DFT results

NiWO4 in P2/c, (110) surface, 3.5 Å film; PBEsol+DMFT (remark: not the ground state); largest long-lived d-shell local moment in the paramagnetic state 1.877 Bohr magnetons; max. d-shell μ_inst 1.917 Bohr magnetons
Co3B in Pnma, no. 62, (100) facet, d_slab = 5.1 Å; PBEsol+DMFT; largest long-lived d-shell local moment in the paramagnetic state 1.327 Bohr magnetons; max. d-shell μ_inst 1.772 Bohr magnetons; quasiparticle mass renormalization 2.771
FeCo2Ga in Fm-3m, Al substituting for Fe, 1 in 8; PBEsol+DMFT; largest long-lived d-shell local moment in the paramagnetic state 2.595 Bohr magnetons; max. d-shell μ_inst 2.798 Bohr magnetons
Ir2MnTa in P4/mmm, no. 123, lead substitutional on tantalum, 1 in every 8 substituted; PBEsol+DMFT; largest long-lived d-shell local moment in the paramagnetic state 2.469 Bohr magnetons; max. d-shell μ_inst 2.942 Bohr magnetons
Ni2PtCo3 in I41/amd, no. 141, (001) facet, d_slab = 15.8 Å; PBEsol+DMFT; largest long-lived d-shell local moment in the paramagnetic state 1.750 Bohr magnetons; max. d-shell μ_inst 1.921 Bohr magnetons
L12-ordered Pt3Co; PBEsol+DMFT; largest long-lived d-shell local moment in the paramagnetic state 1.677 Bohr magnetons; max. d-shell μ_inst 1.951 Bohr magnetons
CuCo3Nb2 in Ama2, no. 40, (010) facet, d_slab = 4.1 Å; PBEsol+DMFT; largest long-lived d-shell local moment in the paramagnetic state 0.966 Bohr magnetons; max. d-shell μ_inst 1.777 Bohr magnetons; quasiparticle mass renormalization 2.020
GaFe2CrC in P4/mmm, no. 123, neutral iron-on-chromium antisite, 30 atoms per supercell; PBEsol+DMFT; largest long-lived d-shell local moment in the paramagnetic state 1.461 Bohr magnetons; max. d-shell μ_inst 2.420 Bohr magnetons
CaNiPN in P4/nmm, (100) surface, 7.2 Å film; PBEsol+DMFT; largest long-lived d-shell local moment in the paramagnetic state 0.035 Bohr magnetons; max. d-shell μ_inst 0.768 Bohr magnetons; quasiparticle mass renormalization 1.026
RuLaBa2O6 in R-3, no. 148; PBEsol+DMFT (remark: not the ground state); largest long-lived d-shell local moment in the paramagnetic state 2.404 Bohr magnetons; max. d-shell μ_inst 2.716 Bohr magnetons
MnTe2S6 in C2/m, no. 12, neutral sulfur vacancy defect (next to 1 Mn), 27 atoms per supercell; PBEsol+DMFT; largest long-lived d-shell local moment in the paramagnetic state 4.011 Bohr magnetons; max. d-shell μ_inst 4.130 Bohr magnetons
Y2CoAl in P4/mmm, (110) surface, 9.6 Å film; PBEsol+DMFT; largest long-lived d-shell local moment in the paramagnetic state 0.730 Bohr magnetons; max. d-shell μ_inst 1.589 Bohr magnetons; quasiparticle mass renormalization 1.642
Ag2Pd9Mo in P4/mmm, no. 123, neutral oxygen interstitial, 24 atoms per supercell; PBEsol+DMFT; largest long-lived d-shell local moment in the paramagnetic state 0.418 Bohr magnetons; max. d-shell μ_inst 1.893 Bohr magnetons
NiSc2As in Amm2, no. 38, (010) facet, d_slab = 5.5 Å; PBEsol+DMFT; largest long-lived d-shell local moment in the paramagnetic state 0.123 Bohr magnetons; max. d-shell μ_inst 1.028 Bohr magnetons; quasiparticle mass renormalization 1.099
NiCoIr6 in C2/m, no. 12, neutral iridium vacancy defect (next to 2 Co, 8 Ir and 2 Ni), 32 atoms per supercell; PBEsol+DMFT; largest long-lived d-shell local moment in the paramagnetic state 0.639 Bohr magnetons; max. d-shell μ_inst 1.602 Bohr magnetons
MnSr2AsO6 in I4/m, no. 87; PBEsol+DMFT; largest long-lived d-shell local moment in the paramagnetic state 3.773 Bohr magnetons; max. d-shell μ_inst 3.885 Bohr magnetons
Co6Ta2B in Fm-3m, no. 225, (111) facet, d_slab = 4.2 Å; PBEsol+DMFT; largest long-lived d-shell local moment in the paramagnetic state 0.389 Bohr magnetons; max. d-shell μ_inst 1.465 Bohr magnetons; quasiparticle mass renormalization 1.792
TiErGe, thin (001)-oriented layer, thickness ~8 Å, La replacing the outermost Er atoms; PBEsol+DMFT; largest long-lived d-shell local moment in the paramagnetic state 0.432 Bohr magnetons; max. d-shell μ_inst 1.659 Bohr magnetons; quasiparticle mass renormalization 1.442
Mo2NbVO10 in P4mm, no. 99, neutral oxygen interstitial, 28 atoms per supercell; PBEsol+DMFT; largest long-lived d-shell local moment in the paramagnetic state 0.949 Bohr magnetons; max. d-shell μ_inst 1.614 Bohr magnetons
CuNiLaSi2 in P4/nmm, no. 129; PBEsol+DMFT; largest long-lived d-shell local moment in the paramagnetic state 0.049 Bohr magnetons; max. d-shell μ_inst 0.992 Bohr magnetons; quasiparticle mass renormalization 1.062
ilmenite-type LiNbO3 in R-3, Sb substituting for Nb, 1 in 8; PBEsol+DMFT; largest long-lived d-shell local moment in the paramagnetic state 0.062 Bohr magnetons; max. d-shell μ_inst 1.366 Bohr magnetons
Mn3MoCr2Fe6 in Immm, no. 71; PBEsol+DMFT; largest long-lived d-shell local moment in the paramagnetic state 2.795 Bohr magnetons; max. d-shell μ_inst 3.155 Bohr magnetons
D019 Co3W, platinum substitutional on cobalt, 1 in every 18 substituted; PBEsol+DMFT; largest long-lived d-shell local moment in the paramagnetic state 0.240 Bohr magnetons; max. d-shell μ_inst 1.462 Bohr magnetons
NiPt2Fe in P4/mmm, no. 123; PBEsol+DMFT; largest long-lived d-shell local moment in the paramagnetic state 2.761 Bohr magnetons; max. d-shell μ_inst 2.938 Bohr magnetons
ScMnGe in P-62m, (10-10) surface, 11.3 Å film; PBEsol+DMFT; largest long-lived d-shell local moment in the paramagnetic state 3.180 Bohr magnetons; max. d-shell μ_inst 3.413 Bohr magnetons
IrFeTi2 in P4/mmm, no. 123, manganese substitutional on iron, 1 in every 8 substituted; PBEsol+DMFT; largest long-lived d-shell local moment in the paramagnetic state 0.703 Bohr magnetons; max. d-shell μ_inst 1.797 Bohr magnetons
MnHg3Se4 in P-43m, Cu substituting for Mn, 1 in 4; PBEsol+DMFT; largest long-lived d-shell local moment in the paramagnetic state 4.487 Bohr magnetons; max. d-shell μ_inst 4.532 Bohr magnetons
VMo3Se7Te in P3m1, no. 156; PBEsol+DMFT; largest long-lived d-shell local moment in the paramagnetic state 0.689 Bohr magnetons; max. d-shell μ_inst 1.923 Bohr magnetons
Rh4Al in I4/m; PBEsol+DMFT; largest long-lived d-shell local moment in the paramagnetic state 0.111 Bohr magnetons; max. d-shell μ_inst 1.269 Bohr magnetons; quasiparticle mass renormalization 1.206
RuOsTiSi in F-43m, no. 216, gallium substitutional on silicon, 1 in every 8 substituted; PBEsol+DMFT; largest long-lived d-shell local moment in the paramagnetic state 0.067 Bohr magnetons; max. d-shell μ_inst 1.494 Bohr magnetons
Co2Ir3W, thin (110)-oriented layer, approximately 8 Å thick, indexed in the ordered unit cell, with Ni on the outermost Co sites; PBEsol+DMFT; largest long-lived d-shell local moment in the paramagnetic state 0.497 Bohr magnetons; max. d-shell μ_inst 1.544 Bohr magnetons; quasiparticle mass renormalization 1.418
ε-Ni3N; PBEsol+DMFT; largest long-lived d-shell local moment in the paramagnetic state 0.093 Bohr magnetons; max. d-shell μ_inst 1.073 Bohr magnetons; quasiparticle mass renormalization 1.536